DFT results

trigonal Bi2AuAgBa2 [P-3m1] (2 + 2 superlattice) was studied in PET-OMAD-S (machine-learned potential), where its heat of formation equals -0.71 eV per atom.

tetragonal Co2HfSi [P4/mmm] was studied in PBEsol, where its heat of formation equals -0.53 eV per atom.